With r2SCAN, we obtain for Zr5Al3N (P63/mcm) a density of 5.53 g/cm³, an energy above competing phases of 53 meV/atom, a cohesive energy of 5.68 eV/atom and a states at Fermi level of 0.63 per eV per atom.
With r2SCAN, we obtain for Ni2Pt (I41/amd) a density of 14.04 g/cm³, an energy above competing phases of 5 meV/atom, a cohesive energy of 5.09 eV/atom and a states at Fermi level of 1.20 per eV per atom.
With r²SCAN+rVV10, we obtain for tetragonal Na3O(N3) (P4/mbm, no. 127) a density of 2.17 g/cm³, an energy above competing phases of 42 meV/atom and a cohesive energy of 3.60 eV/atom.
Calculations on triclinic Cu12Hg5InSn5BSe18S6 (P1, no. 1) with r²SCANh yield a density of 6.15 g/cm³ and an energy above competing phases of 41 meV/atom.